Calculated properties

formula  symmetry  method  result
YMnSi  P4/nmm, no. 129  r²SCAN with spin-orbit coupling, self-consistent  MAE per unit volume K in r2SCAN with self-consistent spin-orbit coupling 0.34 MJ/m³; self-consistent r2SCAN magnetic anisotropy energy per magnetic atom 0.122 meV
Fe6Ga2B  P-3m1  r²SCAN with spin-orbit coupling, self-consistent  MAE per unit volume K in r2SCAN with self-consistent spin-orbit coupling 0.53 MJ/m³; self-consistent r2SCAN magnetic anisotropy energy per magnetic atom 0.058 meV
MnPd$_5$  Cmmm, no. 65  r²SCAN with spin-orbit coupling, self-consistent  MAE per unit volume K in r2SCAN with self-consistent spin-orbit coupling 0.34 MJ/m³; self-consistent r2SCAN magnetic anisotropy energy per magnetic atom 0.188 meV
W$_2$FeB$_2$  P4/mbm, no. 127  r²SCAN with spin-orbit coupling, self-consistent  MAE per unit volume K in r2SCAN with self-consistent spin-orbit coupling 1.15 MJ/m³; self-consistent r2SCAN magnetic anisotropy energy per magnetic atom 0.3775 meV
Fe$_3$Co$_4$  I4/mmm, no. 139  r²SCAN with spin-orbit coupling, self-consistent  MAE per unit volume K in r2SCAN with self-consistent spin-orbit coupling -0.18 MJ/m³; self-consistent r2SCAN magnetic anisotropy energy per magnetic atom -0.013 meV
Mn$_4$N$_3$  P4/mmm, no. 123  r²SCAN with spin-orbit coupling, self-consistent  MAE per unit volume K in r2SCAN with self-consistent spin-orbit coupling -1.30 MJ/m³; self-consistent r2SCAN magnetic anisotropy energy per magnetic atom -0.144 meV
BaMnC  P4/nmm, no. 129  r²SCAN with spin-orbit coupling, self-consistent  MAE per unit volume K in r2SCAN with self-consistent spin-orbit coupling 2.04 MJ/m³; self-consistent r2SCAN magnetic anisotropy energy per magnetic atom 0.7797 meV
Fe3PbGe2  Cmmm  r²SCAN with spin-orbit coupling, self-consistent  MAE per unit volume K in r2SCAN with self-consistent spin-orbit coupling 6.37 MJ/m³; self-consistent r2SCAN magnetic anisotropy energy per magnetic atom 1.296 meV
Fe$_7$Ga  I4/mmm, no. 139  r²SCAN with spin-orbit coupling, self-consistent  MAE per unit volume K in r2SCAN with self-consistent spin-orbit coupling 0.37 MJ/m³; self-consistent r2SCAN magnetic anisotropy energy per magnetic atom 0.032 meV
Ru2MnAl  Fm-3m  r²SCAN with spin-orbit coupling, self-consistent  MAE per unit volume K in r2SCAN with self-consistent spin-orbit coupling -0.50 MJ/m³; self-consistent r2SCAN magnetic anisotropy energy per magnetic atom -0.163 meV
Fe$_2$CoB$_2$  P4/mbm, no. 127  r²SCAN with spin-orbit coupling, self-consistent  MAE per unit volume K in r2SCAN with self-consistent spin-orbit coupling 1.00 MJ/m³
Zr$_3$V$_2$Ge$_3$  P6$_3$/mcm, no. 193  r²SCAN with spin-orbit coupling, self-consistent  MAE per unit volume K in r2SCAN with self-consistent spin-orbit coupling -0.708 MJ/m³; self-consistent r2SCAN magnetic anisotropy energy per magnetic atom -0.309 meV